Formula	Symmetry	System	expt.	Functional	Remark	Computed bandgap energy [eV]
vacancy-ordered double perovskite cesium hafnium bromide	-	-	-	an optimally tuned hybrid with spin-orbit coupling	-	5.87
Ag4Cs3C16Cl7	Pm	-	-	r²SCAN+rVV10	-	0.00
mercuric iodide	I-43m	-	HgI2 (tetragonal (red), P42/nmc): band gap = 2.1 eV (single crystal)	r2SCAN	-	2.14
molybdenum nitride trichloride	P4_2nm	-	-	HSE06	-	2.89
BaB2C4	Amm2	-	-	HSE06	-	0.00
YPd2Cu3	Imm2	-	-	r2SCAN	-	0.00
Ag2MgPm	R-3m	-	-	r2SCAN	4f levels left out	0.00
TlSiTe2	P2_1/c	-	-	HSE06	-	1.45
NaK4As2	R-3m	-	-	HSE06	-	0.00
As2TeSe2	C2	-	As2TeSe2 (amorphous): optical gap = 1.01 eV (optical absorption edge)	HSE06	-	0.88
SrTlI3	R3c	-	-	HSEsol	-	4.24
CsC2N3	P1	-	-	PBEsol	-	2.13
Hg3O2	P2_1/c	-	-	r²SCAN+rVV10	-	1.54
CrRbO2	R-3m	-	-	r2SCAN	-	2.05
La3SbSe3	R3c	start: r²SCAN	-	GW (G0W0@r²SCAN)	-	1.22
Ga7ZnZr2	P4mm	spin-paired calculation	-	PBE	-	0.00
KSi2N3	Cmc2_1	-	-	r²SCAN+rVV10	-	4.25
rhodium silicide	P2_1/c	-	-	r2SCAN	-	0.00
ZnCa2H6	Fm-3m	-	-	HSE06	-	1.63
FeK2F4	I4/mmm	-	-	HSE06	-	3.60
FeRbCl3	I4/mcm	-	-	HSE06	-	3.50
NbCuTe2	P6_3mc	-	-	HSE06	-	0.20
SnClF3	P4/nmm	-	-	HSE06	-	3.95
MnCoBa2O6	Pmma	-	-	r²SCAN+U	-	1.62
WMn3O6	R3	-	-	HSE06	-	2.82
holmium oxychloride	P4/nmm	-	-	PBE	4f levels left out	5.13
half-Heusler MgCuSb	F-43m	-	-	r2SCAN	-	0.00
TlScSe2	R-3m	-	-	HSE06	-	1.03
CdLaAsO	P4/nmm	-	-	HSE06	-	1.92
KH4BO4	I-4	start: r²SCAN	-	GW (G0W0@r²SCAN)	-	9.04
YKCs2Br6	Fm-3m	-	-	HSE06	-	5.59
Si2O3ClF	Pmn21	-	-	HSE06	-	7.47